Computed values

We ran GGA-PBEsol on tetragonal Fe₂As (#129) and found that its E_f is -0.11 eV atom⁻¹. We ran PBE+D3(BJ) on monoclinic WMoS₃Se (#8) (under +4.5% shear between [001] and [010]) and found that its frequency of the lowest Γ-point optical mode (negative values denote imaginary frequencies) is 133.0 cm^-1. When an atomically thin sheet of InGaSe₂ (uniaxial strain εxx = +2%, x ∥ shortest lattice vector) is calculated with GGA-PBEsol (remark: doubtful), the valence band maximum below the vacuum level is 6.01 eV. When HfZrO4 (Pc) (-1.6% biaxial strain in the (001) plane) is calculated with PET-OMAD-S (machine-learned potential), the energy difference ΔE with respect to the unstrained lattice is 6.905 meV atom⁻¹ and the avg. in-plane stress (+ = tension) is -6.097 GPa. When B2 VMn is calculated with DFT-LDA (remark: doubtful), the DOS within ~0.2 eV of EF is 0.358 states/eV per atom. When rhombohedral AgInTe₂ (#160) ((112̄0) in-plane biaxial strain of +1.6%, no out-of-plane cell relaxation) is calculated with GGA-PBE, the DOS within ~0.2 eV of EF is 0.211 states/eV per atom, the avg. Fermi velocity vF is 3.112 10⁵ m/s, the energy difference ΔE with respect to the unstrained lattice is 3.737 meV atom⁻¹ and the avg. in-plane stress (+ = tension) is 1.103 GPa. We ran PBE+D3 on tetragonal SnGeO₄ (#113) (under +1.12% shear between [100] and [001]) and found that its energy difference ΔE with respect to the unstrained lattice is 0.409 meV atom⁻¹ and its τ is 1.026 GPa. We ran GGA-PBEsol on rhombohedral BaCuF₂Cl₂ (#166) and found that its volumetric mass density is 3.778 g/cm³, its average nearest-neighbor distance is 2.311 Å, its a is 5.168 Å, its c-axis lattice parameter is 17.66 Å and its average nearest-neighbor distance at the 2-coordinate Cu site is 2.113 Å. We ran r2SCAN meta-GGA on cubic Zn₄Te₃Se (#215) and found that its E_f is -0.62 eV atom⁻¹. When trigonal YGaAl₂N₄ (#156) is calculated with GGA-PBEsol, the E_f is -1.16 eV atom⁻¹. When rock-salt LiCl (#225) (at a pressure of 6 GPa) is calculated with GGA-PBE, the hole eff. mass (directional harmonic avg.) is 1.186 m0. We ran PBE+rVV10L on alpha-SnO (#129) and found that its frequency of the lowest Γ-point optical mode (negative values denote imaginary frequencies) is 109.8 cm^-1. We ran PBE+D3(BJ) on hexagonal ScVSe₂Te₂ (#187) and found that its DOS within ~0.2 eV of EF is 0.529 states/eV per atom, its spin polarization near EF is -30.93 % and its largest single-site spin moment (m_max) is 0.844 μB. When an atomically thin sheet of ReTe₂ is calculated with PET-OMat-S (machine-learned potential), the frequency of the lowest Γ-point optical mode (negative values denote imaginary frequencies) is 119.4 cm^-1. We ran DFT-LDA on rhombohedral HgPbSTe (#160) (using the CdPbSTe cell parameters) and found that its DOS within ~0.2 eV of EF is 0.265 states/eV per atom and its avg. Fermi velocity vF is 5.075 10⁵ m/s. When cubic spinel CdCr₂O₄ is calculated with GGA-PBEsol, the magnetic moment per atom is 0.86 μB per atom.